{"compound": "HZn24Zr8", "space_group": "P4/mmm, no. 123", "method": "DFT-r2SCAN", "formation enthalpy [eV per atom]": -0.3}
{"compound": "AlMg17Te18", "space_group": "P2/m, no. 10", "method": "DFT-r2SCAN", "formation enthalpy [eV per atom]": -1.0}
{"compound": "Mg4NaRu2Ta4W", "space_group": "P4/mmm, no. 123", "method": "DFT-PBEsol", "formation enthalpy [eV per atom]": -0.1}
{"compound": "InO48Sb31", "space_group": "P1, no. 1", "method": "r²SCANh", "formation enthalpy [eV per atom]": -1.4}